First-principles data

## LaBiO₂Cl₂ (P4/nmm, tetragonal)
r2SCAN meta-GGA results
total magnetic moment per atom: 0.0 μ_B/atom

## BaHgIn₃ (I4mm, tetragonal)
r2SCAN+rVV10 results
total magnetic moment per atom: 0.0 μ_B/atom

## CrTiO3 (Pna21)
r2SCAN+U results
total magnetic moment per atom: 0.0 μ_B/atom

## Ba₂OTe (P4/nmm, tetragonal)
r2SCAN meta-GGA results
total magnetic moment per atom: 0.0 μ_B/atom

## CaAl2P2 (P63/mmc)
r2SCAN meta-GGA results
total magnetic moment per atom: 0.0 μ_B/atom

## Rh₂Ir₇C (R3m, rhombohedral)
r2SCAN meta-GGA results
total magnetic moment per atom: 0.0 μ_B/atom

## K₂CuAs (Cmcm, orthorhombic)
r2SCAN+rVV10 results
total magnetic moment per atom: 0.0 μ_B/atom

## montroydite (HgO) (Pnma, orthorhombic)
r2SCAN+D4 results
total magnetic moment per atom: 0.0 μ_B/atom

## Mg₃Si₂Te₆ (P-31c, trigonal)
r2SCAN+rVV10 results
total magnetic moment per atom: 0.0 μ_B/atom

## Li4Ba3SrF12 (Im-3m)
DFT (PBEsol) results
total magnetic moment per atom: 0.0 μ_B/atom

## K₁₄Cd₉Tl₂₁ (P-62m, hexagonal)
r2SCAN meta-GGA results
total magnetic moment per atom: 0.0 μ_B/atom

## beta-Ga₂Se₃
optB86b-vdW results
total magnetic moment per atom: 0.0 μ_B/atom

## TiReO₅(CN) (Cm, monoclinic)
r2SCAN+rVV10 results
total magnetic moment per atom: 0.1 μ_B/atom

## Al₂GeSe₃Br₂ (P-3m1, trigonal)
r2SCAN+D4 results
total magnetic moment per atom: 0.0 μ_B/atom

## Ag₂PtBr₆ (P-3, trigonal)
r2SCAN+rVV10 results
total magnetic moment per atom: 0.0 μ_B/atom

## Th₂RhAu (P2₁/m, monoclinic)
r2SCAN meta-GGA results
total magnetic moment per atom: 0.0 μ_B/atom

## NbSCl (P63mc)
vdW-DF-cx results
total magnetic moment per atom: 0.0 μ_B/atom

## LuCo2Be3 (P6/mmm)
r2SCAN meta-GGA results
total magnetic moment per atom: 0.0 μ_B/atom

## Ti₄O₇ (C2/m, monoclinic)
r2SCAN+rVV10 results
total magnetic moment per atom: 0.0 μ_B/atom

## BaPt2Sb2 (P4/nmm)
r2SCAN meta-GGA results
total magnetic moment per atom: 0.0 μ_B/atom

## ThPdAg (I4/mmm, tetragonal)
DFT (PBE) results
total magnetic moment per atom: 0.0 μ_B/atom

## Li₃AlF₆ (R3, rhombohedral)
DFT (PBEsol) results
total magnetic moment per atom: 0.0 μ_B/atom

## Lu2CuS4 (Fd-3m)
r2SCAN meta-GGA results
total magnetic moment per atom: 0.0 μ_B/atom

## CaTh₂Co₂ (R-3m, rhombohedral)
r2SCAN meta-GGA results
total magnetic moment per atom: 0.0 μ_B/atom

## MgTlSb (P-62m, hexagonal)
r2SCAN meta-GGA results
total magnetic moment per atom: 0.0 μ_B/atom

## RaBa₂Cl₆ (P-62m, hexagonal)
r2SCAN+rVV10 results
total magnetic moment per atom: 0.0 μ_B/atom

## Al5Si5C6N4 (P3m1)
r2SCAN meta-GGA results
total magnetic moment per atom: 0.0 μ_B/atom

## ThCd3 (P63/mmc)
r2SCAN meta-GGA results
total magnetic moment per atom: 0.0 μ_B/atom

## Bi₂O₂(TeO₃) (Aem2, orthorhombic)
r2SCAN+rVV10 results
total magnetic moment per atom: 0.0 μ_B/atom

## NdTmSbTe3 (Pmm2)
r2SCAN+rVV10 results
remark: 4f moments left out
total magnetic moment per atom: 0.0 μ_B/atom

## Cs₂ThI₆ (Fm-3m, cubic)
r2SCAN+rVV10 results
total magnetic moment per atom: 0.0 μ_B/atom

## CsSrAuHg3 (P3m1)
DFT (PBEsol) results
total magnetic moment per atom: 0.0 μ_B/atom